Simulation summary

clean (112̄0) GaN, reaction AsH3(g) → AsH2* + H* (dissociative adsorption; AsH2 goes to the Ga atom and H to the N atom) at two bonded surface atoms (bare Ga and bare N), cell area 1.14 nm² by HSE06-D3(BJ)//r²SCAN+rVV10 (remark: not checked against measurements) → adsorption energy before reaction (negative if bound) -1.00 eV, reaction energy (from the separated reactants to the product) -1.96 eV
hydroxylated α-cristobalite SiO₂(101) (single silanols, 4.9 OH/nm²), reaction OH* + tBuOH → OtBu* + H2O (surface group's replacement), cell area 1.63 nm² by rev-vdW-DF2//r²SCAN+rVV10 (remark: not checked against measurements) → adsorption energy before reaction (negative if bound) -0.90 eV, reaction energy (from the separated reactants to the separated products) -0.15 eV, reaction energy (from the separated reactants to the separated products, at the best site found) -0.20 eV, reaction energy (from the separated reactants to the adsorbed products, before desorption) -0.73 eV, desorption energy of the gaseous product 0.58 eV
OH-covered a-Al₂O₃ with 7.2 OH nm⁻², reaction O-H* + ZnEt2 → O-ZnEt* + C2H6 (first ligand exchange), 1.11 nm² supercell by rev-vdW-DF2//r²SCAN+rVV10 (remark: not checked against measurements; one patch of a glass that a learned potential made) → adsorption energy before reaction (negative if bound) -0.83 eV, reaction energy (from the separated reactants to the separated products) -1.78 eV, reaction energy (from the separated reactants to the separated products, at the best site found) -1.90 eV, reaction energy (from the separated reactants to the adsorbed products, before desorption) -2.04 eV, desorption energy of the gaseous product 0.26 eV
bare monoclinic HfO2(-111), reaction ZrCp(NMe2)3 → Zr(C5H5)(NMe2)2* + NMe2* (dissociative adsorption), 1.31 nm² cell by rev-vdW-DF2//r²SCAN+rVV10 (remark: not checked against measurements; a more strongly bound state lies off this path) → adsorption energy before reaction (negative if bound) -2.19 eV
(0001) face of β-Si₃N₄ bearing 6.0 NH₂ and 6.0 NH per 100 Å², reaction Si-N-H* + AlMe3 → Si-N-AlMe2* + CH4 (next cycle's ligand exchange; following N-H* + SiCl4 → N-SiCl3* + HCl and then N-SiCl3* + NH3 → N-SiCl2(NH2)* + HCl and then N-SiCl2(NH2)* + NH3 → N-SiCl(NH2)2* + HCl and then N-SiCl(NH2)2* + NH3 → N-Si(NH2)3* + HCl; the grafted Si is bonded to one NH of the surface), cell area 1.50 nm² by RPBE//r²SCAN+rVV10 (remark: not checked against measurements) → adsorption energy before reaction (negative if bound) -0.56 eV, reaction energy (from the separated reactants to the separated products) -1.05 eV, reaction energy (from the separated reactants to the separated products, at the best site found) -1.53 eV, reaction energy (from the separated reactants to the adsorbed products, before desorption) -0.98 eV, desorption energy of the gaseous product -0.07 eV
fluorine-terminated germanium (110) with one Ge-F bond per top-layer atom, etch step (*Ge)(*GeF)2GeF + HCl(g) → (*Ge)(*GeF)GeClF + *GeHF (HCl breaking the Ge-Ge chain bond), cell area 1.36 nm² by rev-vdW-DF2//r²SCAN+rVV10 (remark: not checked against measurements) → adsorption energy before reaction (negative if bound) -0.29 eV, reaction energy (from the separated reactants to the product) 0.46 eV
NH₂/H-terminated Si(100)-(2×1) (one of each per dimer, all NH₂ on the same side of the dimer row), reaction N-H* + SiH2(NEt2)2 → N-SiH2(NEt2)* + HNEt2 (first ligand exchange), cell area 1.18 nm² by rev-vdW-DF2//r²SCAN+rVV10 (remark: not checked against measurements) → adsorption energy before reaction (negative if bound) -0.67 eV, reaction energy (from the separated reactants to the separated products) 0.19 eV, reaction energy (from the separated reactants to the separated products, at the best site found) -0.48 eV
hydroxylated anatase TiO2(001), with 4.7 terminal OH per nm², reaction O-H* + TiCp(NMe2)3 → O-Ti(NMe2)3* + CpH (first ligand exchange), 1.28 nm² cell by r²SCAN+rVV10 (remark: not checked against measurements; charge probably enters the slab's conduction band, so it's sensitive to the k-mesh and method) → adsorption energy before reaction (negative if bound) -0.77 eV
clean GaSb (110) facet, reaction SiH4(g) → SiH3* + H* (dissociative adsorption; SiH3 goes to the Ga atom and H to the Sb atom) at two bonded surface atoms (bare Ga and bare Sb), 1.58 nm² supercell by r²SCAN+rVV10 (remark: not checked against measurements) → adsorption energy before reaction (negative if bound) -0.33 eV, reaction energy (from the separated reactants to the product) 0.19 eV, reaction energy (from the separated reactants to the product, at the best site found) -0.48 eV
otherwise H-terminated Ge(001)-(2×1), reaction AsH3(g) → AsH2* + H* (dissociative adsorption; AsH2 goes to the Ge atom and H to the Sn atom) at the two atoms of one dimer (bare Ge and bare Sn), 2.56 nm² supercell by r²SCAN+rVV10 (remark: not checked against measurements) → adsorption energy before reaction (negative if bound) -0.79 eV, reaction energy (from the separated reactants to the product) -1.54 eV